Simulation summary

Formula  Symmetry  Functional  Result
tetragonal zirconium niobium germanide ZrNb₂Ge₂  P4/mbm  r²SCAN  D(EF) 0.26 per eV per atom
orthorhombic intermetallic LaY₂Bi₃  Immm  r2SCAN+rVV10  La 5d electron count per atom (filled states) 2.0; La 4f electron count per atom (filled states) 0.2; mean energy of the filled lanthanum 4f states measured from the Fermi level -1.37 eV; Y 4d electron count per atom (filled states) 1.9; Bi 6s electron count per atom (filled states) 1.6; mean energy of the filled bismuth 6s states measured from the Fermi level -10.60 eV
hexagonal NbSeS  P6₃mc  r2SCAN+rVV10  electron eff. mass (ab plane) 2.2 m_e; me*[001] 17 m_e
monoclinic cobalt palladium selenide CoPdSe₄  P2₁/c  r²SCAN  Co 3d electron count per atom (filled states) 7.7; mean energy of the filled cobalt 3d states measured from the Fermi level -2.05 eV; Pd 4d electron count per atom (filled states) 9.0; mean energy of the filled palladium 4d states measured from the Fermi level -3.60 eV; Se 4p electron count per atom (filled states) 4.3; mean energy of the filled selenium 4p states measured from the Fermi level -4.46 eV